First-principles data

HSE06 on r²SCAN+rVV10 geometries run on rock salt AlN with Ca on 33.3% of the cation sites and Ta on 16.7% of the cation sites, stress-free, one quasi-random Al24Ca16Ta8N48 cell (remark: not checked against measurements) finished: highest filled level relative to the wurtzite phase's (aligned at the anions) = -0.37 eV, lowest empty level relative to the wurtzite phase's (aligned at the anions) = -0.39 eV
HSE06 on r²SCAN+rVV10 geometries run on rock salt AlN, at the equilibrium lattice parameters (remark: not checked against measurements) finished: highest filled level relative to the wurtzite phase's (aligned at the anions) = 0.90 eV, lowest empty level relative to the wurtzite phase's (aligned at the anions) = 1.38 eV
HSE06 on r²SCAN+rVV10 geometries run on AlN:Be (rock salt, 12.5 cation% Be, 4.17% of N sites vacant for charge compensation), relaxed lattice parameters and positions (zero stress), one Al42Be6N46 SQS, no configurational averaging (remark: not checked against measurements) finished: highest filled level relative to the wurtzite phase's (aligned at the anions) = 0.68 eV, lowest empty level relative to the wurtzite phase's (aligned at the anions) = -0.03 eV
HSE06 on r²SCAN+rVV10 geometries run on zinc blende GaN with Li on 8.33% of the cation sites and Nb on 8.33% of the cation sites, stress-free, one quasi-random Ga40Li4Nb4N48 cell (remark: not checked against measurements) finished: highest filled level relative to the wurtzite phase's (aligned at the anions) = 0.44 eV, lowest empty level relative to the wurtzite phase's (aligned at the anions) = 0.37 eV
HSE06 on r²SCAN+rVV10 geometries run on Gd-doped zinc-blende Ga0.75Sc0.25N (2.08% of cations replaced), relaxed lattice parameters and positions (zero stress), one Ga35Sc12GdN48 SQS, no configurational averaging (remark: not checked against measurements; 4f levels left out) finished: highest filled level relative to the wurtzite phase's (aligned at the anions) = -0.11 eV, lowest empty level relative to the wurtzite phase's (aligned at the anions) = -0.21 eV
HSE06 on r²SCAN+rVV10 geometries run on La-doped zinc-blende AlN (8.33% of cations replaced), relaxed lattice parameters and positions (zero stress), one Al44La4N48 SQS, no configurational averaging (remark: not checked against measurements) finished: highest filled level relative to the wurtzite phase's (aligned at the anions) = -0.18 eV, lowest empty level relative to the wurtzite phase's (aligned at the anions) = -0.38 eV
HSE06 on r²SCAN+rVV10 geometries run on h-AlN (layers fixed flat) with 25% B on the cation sublattice in fully substituted c-axis columns, relaxed lattice, Al36B12N48 simulation cell (remark: not checked against measurements) finished: highest filled level relative to the wurtzite phase's (aligned at the anions) = 2.28 eV, lowest empty level relative to the wurtzite phase's (aligned at the anions) = -0.71 eV
HSE06 on r²SCAN+rVV10 geometries run on B-doped zinc-blende GaN (20.8% of cations replaced), relaxed lattice parameters and positions (zero stress), one Ga38B10N48 SQS, no configurational averaging (remark: not checked against measurements) finished: highest filled level relative to the wurtzite phase's (aligned at the anions) = -0.22 eV, lowest empty level relative to the wurtzite phase's (aligned at the anions) = -0.12 eV